Calculated properties

Rh2PtBi4 (Fdd2, No. 43) | DFT-r2SCAN | plasma frequency: 2.54 eV | rms Fermi velocity: 2.90 ×10⁵ m/s | resistivity times mean free path: 25.5 ×10⁻¹⁶ Ω m² | lowest plasma frequency: 2.52 eV | highest plasma frequency: 2.57 eV | resistivity times mean free path along best axis: 24.7 ×10⁻¹⁶ Ω m²
KMnSnCl5 (C2/c, No. 15) | r2SCAN+U+rVV10 | quadrupole coupling size (Mn): 14.2 MHz | highest NQR line (Mn): 4.01 MHz | field gradient Vzz (Sn): -8.51 ×10²¹ V/m² | field gradient's asymmetry (Sn): 0.14
Y2Rh5Zn2Ga (P4/mbm) | DFT-r2SCAN | mean Bader basin volume (Y): 14.1 Å³ | mean Bader basin volume (Rh): 19.4 Å³ | mean Bader basin volume (Zn): 11.7 Å³ | mean Bader basin volume (Ga): 13.6 Å³
C4H8CuF2N2O2 (P21/c, No. 14) | DFT-HSE06 | theoretical band gap: 3.86 eV
CuSn2Sb3 (Cc) | r2SCAN+rVV10 | bulk modulus: 52 GPa
Cs3Pb2CuF9 (C2/m, No. 12) | r2SCAN+U | electrons per atom (filled shells, Cs 5p): 5.9 | band centre from the valence band top (filled shells, Cs 5p): -6.73 eV | electrons per atom (filled shells, Pb 6s): 1.8 | band centre from the valence band top (filled shells, Pb 6s): -5.06 eV | electrons per atom (filled shells, Pb 6p): 0.7 | band centre from the valence band top (filled shells, Pb 6p): -4.14 eV
Ti3Ni7 (P-1, No. 2) | DFT-r2SCAN | volume: 11.9 Å³/atom
La2Mg3Ni2Zn (Cm, No. 8) | DFT-r2SCAN | interband ε2 (0.5 eV): 59 | interband ε2 (0.75 eV): 42 | interband ε2 (1 eV): 31 | interband ε2 (1.25 eV): 25 | interband ε2 (1.5 eV): 24 | interband ε2 (2 eV): 26